Computed values

With r²SCAN+SOC, we obtain for negative charge carriers (e⁻) in cubic CsI (space group Fm3̄m) a thermoelectric power at 600 K and a carrier density of 1e+18 cm⁻³ of -477 uV/K, a thermoelectric power at 600 K and a carrier density of 1e+19 cm⁻³ of -287 uV/K, a thermoelectric power at 600 K and a carrier density of 1e+20 cm⁻³ of -155 uV/K and a thermoelectric power at 600 K and a carrier density of 1e+21 cm⁻³ of -78 uV/K.
With r²SCAN+rVV10, we obtain for tetragonal VTe (space group P4/nmm) (temperature: 300 K) a κ_lat of 9.1 W m-1 K-1, a lattice thermal conductivity without isotope scattering of 9.3 W m-1 K-1, a κph with boundary scattering for 100 nm grains of 5.8 W m-1 K-1, a lattice thermal diffusivity of 6.0 mm²/s, an isochoric heat capacity Cv of 1.52 MJ/(m³ K) and a heat-capacity-weighted relative anharmonic linewidth (% of phonon frequency) of 0.80.
With HSE06+SOC, we obtain for p-type conduction in delafossite LuAgO₂ (space group R3̄m) a thermoelectric power at 600 K and a carrier density of 1e+18 cm⁻³ of 785 uV/K, a thermoelectric power at 600 K and a carrier density of 1e+19 cm⁻³ of 586 uV/K, a thermoelectric power at 600 K and a carrier density of 1e+20 cm⁻³ of 389 uV/K and a thermoelectric power at 600 K and a carrier density of 1e+21 cm⁻³ of 198 uV/K.
Calculations on monoclinic InSbSe (space group Cm) with r²SCAN and r²SCAN+rVV10 yield a largest linear electro-optic coefficient of 9.60 pm/V, a largest EO figure of merit n³r of 336 pm/V and a maximum electro-optic figure of merit n³r/ε (ε along the field) of 22.6 pm/V.
With r²SCAN and HSE06, we obtain for monoclinic K₂FeP₂S₆ (space group P2₁/c) a static εr of 8.8.
With r²SCAN, we obtain for SnB4O7 (space group Pmn21) (at 600 K) a median MFP of heat-carrying phonons of 2.4 nm, a median phonon group velocity (heat-carrying modes) of 2.7 km s⁻¹ and a κ-weighted median phonon relaxation time of 0.88 ps.
With r²SCAN+rVV10, we obtain for HgGa4As4Se (space group R3m) (at 300 K) a κL along a in a single 100 nm grain of 4.3 W m-1 K-1, a lattice thermal conductivity along the b axis within a single 100 nm grain of 4.3 W m-1 K-1 and a phonon thermal conductivity in the c direction inside one 100 nm grain of 0.75 W m-1 K-1.
With r²SCAN, we obtain for orthorhombic MgNb₂O₆ (space group Pbcn) (temperature: 300 K) a κ_lat of 6.1 W m-1 K-1, a lattice thermal conductivity without isotope scattering of 6.2 W m-1 K-1, a κph with boundary scattering for 100 nm grains of 4.3 W m-1 K-1, a lattice thermal diffusivity of 2.3 mm²/s, an isochoric heat capacity Cv of 2.70 MJ/(m³ K) and a heat-capacity-weighted relative anharmonic linewidth (% of phonon frequency) of 1.7.
Calculations on negative charge carriers (e⁻) in elpasolite-type (NH₄)₂NaGaF₆ with r²SCAN+SOC yield a thermoelectric power at room temperature and a carrier density of 1e+18 cm⁻³ of -416 uV/K, a thermoelectric power at room temperature and a carrier density of 1e+19 cm⁻³ of -224 uV/K and a thermoelectric power at room temperature and a carrier density of 1e+20 cm⁻³ of -74 uV/K.
With r²SCAN, we obtain for triclinic CaZrGeO₅ (space group P1̄) a strongest infrared line wavenumber of 728 cm-1, a maximum IR mode intensity of 914 km/mol, a total infrared intensity of 7683 km/mol and a maximum polar LO phonon wavenumber of 850 cm-1.
With r²SCAN and r²SCAN+rVV10, we obtain for monoclinic BaAsS₃ (space group P2₁/c) a maximum polar LO phonon wavenumber of 460 cm-1.
Calculations on the inner-shell 1s electrons of O atoms in rhombohedral BiFeO₃ (space group R3m) with HSE06 yield an EB referred to the valence-band maximum (VBM) of 526.51 eV.
With r²SCAN, we obtain for chalcopyrite ZnSiP₂ a thermal expansion contribution to the band gap temperature coefficient at room temperature of -0.02 meV/K, a thermal-expansion term of the zero-point band-gap renormalisation of 7 meV and a thermal expansion contribution to the band gap renormalization at room temperature (including zero-point expansion) of -1 meV.
Calculations on orthorhombic In₂VO₅ (space group Pna2₁) (temperature: 600 K) with r²SCAN+U yield a 50% quantile of the κL-weighted phonon frequency distribution for a 100 nm grain size of 69 cm-1 and a 90% quantile of the κL-weighted phonon frequency distribution for a 100 nm grain size of 363 cm-1.
Calculations on CaCu2S2 (space group P-3m1) with r²SCAN yield a hole Fröhlich polaron binding energy of 33 meV and a Fröhlich binding energy for electrons of 19 meV.
Calculations on monoclinic Ca₆Se₅S (space group C2/m) with r²SCAN+rVV10 yield a constant-volume specific heat capacity at 298 K of 0.424 kJ/(kg K).